{"formula": "VGe2", "sg": "I4/mmm", "case": "(100) surface, 8.1 Å film", "xc": "WC", "work function [eV]": 4.33}
{"formula": "cubic Ni2GeS4", "sg": "Fd-3m, #227", "xc": "r²SCAN+rVV10", "density of states within about 0.4 eV of the Fermi level [states/eV per atom]": 0.688}
{"formula": "tetragonal intermetallic SrIr2In2", "sg": "P4/nmm, #129", "case": "neutral iridium vacancy defect (4-fold site), relative to the pure elements, supercell of 30 atoms", "xc": "HSE06", "remark": "doubtful: it includes the strain energy of another functional's geometry", "formation energy [eV]": 0.04}
{"formula": "trigonal intermetallic Ti2Ni3Cu (11-20) surface", "sg": "P-3m1, #164", "case": "t_film = 8.3 Å", "xc": "r²SCAN+rVV10", "density of states within about 0.2 eV of the Fermi level [states/eV per atom]": 0.844}